DFT results

When monolayer antimonene on VSe2 is calculated with r2SCAN+rVV10, the unrelaxed work of separation W_sep is 0.272 J/m², the interface distance d is 3.39 Å, the WF of the contact is 5.19 eV and the VL shift on addition of the two-dimensional layer is -0.448 eV.
When InAs0.875Sb0.125/In0.0625Al0.9375As0.5625Sb0.4375 on GaSb(001) is calculated with HSE06 with spin–orbit coupling, the conduction band lineup (In₀.₀₆₂₅Al₀.₉₃₇₅As₀.₅₆₂₅Sb₀.₄₃₇₅ measured from InAs₀.₈₇₅Sb₀.₁₂₅) is 1.06 eV, the valence band lineup (InAs₀.₈₇₅Sb₀.₁₂₅ measured from In₀.₀₆₂₅Al₀.₉₃₇₅As₀.₅₆₂₅Sb₀.₄₃₇₅) is 0.0900 eV, the calculated energy gap of InAs₀.₈₇₅Sb₀.₁₂₅ is 0.135 eV and the calculated energy gap of In₀.₀₆₂₅Al₀.₉₃₇₅As₀.₅₆₂₅Sb₀.₄₃₇₅ is 1.28 eV.
We ran r2SCAN+rVV10 with HSE06 band edges on Cmc2₁ Mg₂PN₃(100) deposited on I4̄2d AgAlTe₂(110) and found that its valence band lineup (Mg₂PN₃ measured from AgAlTe₂) is -0.690 eV and its conduction band lineup (Mg₂PN₃ measured from AgAlTe₂) is 2.50 eV.
We ran r2SCAN+rVV10 on a film of P4₂/mnm RuO₂(101) on F4̄3m AlAs(100) and found that its minimum atom–atom distance between film and substrate is 1.74 Å and its potential step due to the interface dipole is -0.409 eV.